formula & space group & case & functional & remark & result \\
\hline
CaPd$_6$Bi & Cmmm & Cmmm ordered phase & SevenNet-l3i5 (machine-learned potential) & - & polycrystalline shear wave velocity 1.898 km s⁻¹; Debye temperature from elastic constants 244.1 K \\
Fe$_3$Pt$_2$ & P$\bar{3}$m1 & - & PBEsol & doubtful & magneto-crystalline anisotropy energy per atom (positive values indicate an easy axis) -0.169 meV per atom; magneto-crystalline anisotropy energy (MAE) per volume (positive values favour an easy axis) -1.796 MJ/m³ \\